First-principles data

| formula | symmetry | system | method | result | observed |
|---|---|---|---|---|---|
| Ba2CdTe3 | No. 62 | - | HSE06, with r2SCAN's spin-orbit correction | computed band gap in the cell 1.97 eV | - |
| HfZr2C3 | No. 164 | compare: mixture | RPBE against the same mixture relaxed again | energy in RPBE above the mixture of its competing phases 2 meV per atom | - |
| Sr2PtO3 | No. 71 | - | r2SCAN meta-GGA | bulk modulus 114 GPa | - |
| MgV5O10 | P1 | - | spin-polarised G₀W₀@HSE06 (with r2SCAN+U's spin-orbit coupling added) | splitting of the conduction edge between the spins by G0W0 from HSE06 with spin-orbit coupling 0.30 eV; band gap by G0W0 from HSE06 with spin-orbit coupling 1.92 eV; margin from the conduction edge up to the lowest empty d level by G0W0 from HSE06 with spin-orbit coupling 0.00 eV | - |
| Th2AsON | P3m1 | - | derived from the RPA on the volume (on r2SCAN's orbitals) | mass of Th per volume by the RPA 7.76 g/cm³ | - |
| Li4ScF7 | No. 216 | - | r2SCAN meta-GGA | density 2.31 g/cm³; energy above competing phases 21 meV/atom; cohesive energy 4.89 eV/atom | - |
| (10-1)-oriented CaLaMgTaO6 surface | No. 7 | - | r2SCAN meta-GGA | surface energy 1.44 J/m2 | - |
| MnFe3Si4 | No. 146 | - | r2SCAN meta-GGA | net magnetic moment 0.65 μB/atom | - |
| (0001)-oriented NbAg2 surface | No. 191 | - | r2SCAN meta-GGA | surface energy 1.75 J/m2 | - |
| silver thioarsenate | No. 31 | - | HSE06 hybrid DFT | computed least direct gap 1.75 eV | - |
| rock-salt calcium oxide | No. 225 | - | r2SCAN meta-GGA | density 3.38 g/cm³; cohesive energy 5.68 eV/atom | density = 3.34 g/cm³ (cubic, 298 K), cohesive energy = 254 kcal/mol |
| (112)-oriented BaPt2As2 surface | No. 139 | - | r2SCAN meta-GGA | surface energy 0.61 J/m2 | - |
| AlSiP | No. 160 | - | r2SCAN meta-GGA | formation energy -0.44 eV/atom | - |
| potassium tetrachloroplumbate(II) | No. 55 | - | r2SCAN meta-GGA | bulk modulus 19 GPa | - |
| barium orthoborate | No. 167 | - | r2SCAN meta-GGA | density 4.98 g/cm³; energy above competing phases 7 meV/atom; cohesive energy 6.25 eV/atom | - |
| Cs2P3 | No. 69 | - | diffusion Monte Carlo on cohesion (with LDA's fixed nodes) | cohesive energy by diffusion Monte Carlo 2.89 eV per atom | - |
| (111)-oriented Sc4Ru7Ge6 surface | No. 229 | - | DFT-LDA | surface energy 1.92 J/m2 | - |
| MgB12C2 | Imma | - | r2SCANh | formation energy -0.20 eV/atom | - |
| Sr4SbAsO | No. 107 | - | r2SCAN+rVV10 | shear modulus 31 GPa; Young's modulus 77 GPa | - |
| GaTiN2 | P4/mmm | species: O2 | r2SCAN meta-GGA | energy given off on taking up O2 6.88 eV per molecule; mass that the first step takes up as O2 2.2 % | - |
| LuFe6Sn6 | P6/mmm | - | r2SCAN meta-GGA | computed band gap 0.00 eV | - |
| VAl | No. 65 | - | DFT (PBEsol) | formation energy -0.21 eV/atom | - |
| PbGa2Br4 | Cmmm | - | HSE06 hybrid DFT | computed band gap 1.82 eV | - |
| Sc2MgO | R-3m | - | r2SCAN meta-GGA | net magnetic moment 0.00 μB/atom | - |